We ran SCAN+rVV10 on Nb3VO10 (space group Pm) (remark: doubtful: the cell and its end members may not have kept one structure) and found that its excess enthalpy over a mechanical mixture of P21/m V2O5 and P21/m Nb2O5 is 27.46 meV/atom.